Crystal, Space group, System, Method, Calculated smallest direct gap [eV], Largest spin moment on one atom [μB]
Na3Mn2BiO6, C2, "+2.25% biaxial strain in the (001) plane, other dimensions held", DD-r²SCANH, 2.685, 3.788